Simulation summary

Q: What does r2SCAN give for Au on Zr's site in HfZrO4 (space group P-1) (an ordered alloy)?
A: The Au–O nearest-neighbour bond length for charge -2 is 2.06 angstrom, the magnitude of the Au displacement from its lattice site for defect charge -2 is 0.70 angstrom, the Au–O nearest-neighbour bond length for charge -3 is 2.03 angstrom and the magnitude of the Au displacement from its lattice site for defect charge -3 is 1.02 angstrom.

Task: estimate the r2SCAN result for gold on the zirconium site (Au(Zr)) in monoclinic ZrO₂.
Answer: Au–O nearest-neighbour bond length for charge -1 1.96 angstrom and magnitude of the Au displacement from its lattice site for defect charge -1 0.77 angstrom